{"formula": "orthorhombic Ga4Al2P5As", "sg": "Pmm2, orthorhombic", "case": "Cd on the Ga site (Cd(Ga)) (site 1 of 4), 25% Cd-doped", "xc": "PBEsol", "a-axis length [Å]": 3.877, "unit cell dimension b [Å]": 3.879, "c [Å]": 16.99, "⟨d⟩ from the doped site to its 4 NNs [Å]": 2.539, "ΔV/V (per-atom volumes) [%]": 3.232}
{"formula": "rhombohedral ordered In0.5Ga0.5P", "sg": "R-3m, rhombohedral", "case": "neutral P monovacancy (V(P)), pure-element reservoirs, 28-atom supercell", "xc": "r2SCAN", "formation energy E_f [eV]": -0.51}
{"formula": "trigonal AlBPN", "sg": "P3m1, trigonal", "xc": "PBE", "a-axis length [Å]": 3.173, "c [Å]": 5.332, "theoretical density [g/cc]": 2.956, "⟨d_NN⟩ [Å]": 1.777, "avg. NN distance (N) [Å]": 1.605, "avg. NN distance (P) [Å]": 1.982}
{"formula": "Cd3HgTe4", "sg": "Pm-3m", "xc": "LDA", "remark": "doubtful: the cell and its end members may not have kept one structure", "mixing energy relative to CdTe and HgTe in the Fm-3m structure [meV atom⁻¹]": 0.317}